We ran r²SCAN+rVV10 on orthorhombic potassium plutonium bromide (KPu2Br5) (Immm) and found that its mh* along a is 3.8 mₑ.

When hexagonal Sr-Pt-In compound SrPt3In2 (P6/mmm) is calculated with r2SCAN, the shear modulus G is 57.1 GPa, the Young's modulus of elasticity is 148 GPa, the Poisson's coefficient ν is 0.29, the D_calc is 11.9 g/cc, the inverse volume compressibility is 116 GPa and the Ranganathan–Ostoja-Starzewski anisotropy index is 0.16.

We ran r2SCAN on tetragonal vanadium cobalt arsenide (V4Co5As5) (I-4) and found that its magnetic moment per atom is 0.00 Bohr magnetons per atom.

When monoclinic C14H18MgO6 (P21/c) is calculated with HSE06, the computed band gap Eg is 4.32 eV.

When ScMg2ZrAg2Au2 (P-4m2) is calculated with r2SCAN, the elastic modulus c11 is 164 GPa, the elastic modulus c12 is 53.9 GPa, the elastic modulus c13 is 89.3 GPa, the elastic modulus c33 is 130 GPa, the elastic modulus c44 is 48.6 GPa and the elastic modulus c66 is 18.1 GPa.

We ran r2SCAN on trigonal barium lanthanum tantalum oxide (Ba3LaTa2O9) (P-3m1) and found that its formation enthalpy is -3.27 eV per atom.

When trigonal V6C2N (P-3m1) is calculated with r2SCAN, the Fermi-level density of states is 0.44 per eV per atom.

When hexagonal Cu-Au-Al compound Cu6AuAl (P-6m2) is calculated with r2SCAN, the R(450 nm) is 62 %, the R(550 nm) is 72 %, the R(633 nm) is 79 % and the R(650 nm) is 81 %.

We ran r²SCAN+rVV10 on rhombohedral Ba2CuO2Br (R-3m) and found that its energy separation ΔE to the next valence band is 0.01 eV.

When rhombohedral calcium mercury uranium sulfide (Ca2HgUS6) (R3) is calculated with r²SCAN+rVV10, the number of electrons in occupied 5d states per Hg atom is 9.9, the occupied Hg 5d band centre relative to the VBM is -6.08 eV, the number of electrons in occupied 6d states per U atom is 2.9, the number of electrons in occupied 5f states per U atom is 2.7, the occupied U 5f band centre relative to the VBM is -0.92 eV and the number of electrons in occupied 3p states per S atom is 4.7.

When monoclinic Ba-Ga compound Ba5Ga4 (C2/m) is calculated with r2SCAN, the Drude plasma energy ħΩ_p is 2.27 eV, the root-mean-square Fermi velocity is 3.68 ×10⁵ m/s, the ρ·λ is 37.2 ×10⁻¹⁶ Ω m², the ħω_p,min is 2.05 eV, the largest principal plasma frequency is 2.64 eV and the resistivity–mean free path product along the best axis is 28.4 ×10⁻¹⁶ Ω m².

We ran r2SCAN on tetragonal Sc-Rh-Zn compound Sc3Rh2Zn (P4/mmm) and found that its number of electrons in occupied 3d states per Sc atom is 1.9, its occupied Sc 3d band centre relative to EF is -2.31 eV, its number of electrons in occupied 4d states per Rh atom is 8.4, its occupied Rh 4d band centre relative to EF is -2.93 eV, its number of electrons in occupied 3d states per Zn atom is 9.9 and its occupied Zn 3d band centre relative to EF is -7.29 eV.

When BaMg9Zn2 (I41/amd) is calculated with r2SCAN, the hyperbolic bandwidth is 0.00 eV and the mean interband ε″ (800–2500 nm) is 70.

We ran r2SCAN on orthorhombic La-Mg-Ni compound LaMgNi2 (Pnma) and found that its worst-axis ρ0λ is 25.2 ×10⁻¹⁶ Ω m².

We ran r²SCAN+rVV10 on monoclinic gold rhodium chloride (AuRhCl4) (C2/c) and found that its effective mass mn* for electrons 5° away from [10−1] is 2.9 mₑ, its b-axis electron effective mass is 8.5 mₑ and its effective mass mn* for electrons 11° away from [101] is 12 mₑ.

When C12H14O4Zn (Cc) is calculated with r²SCAN+rVV10, the elastic modulus c46 is 3.0 GPa.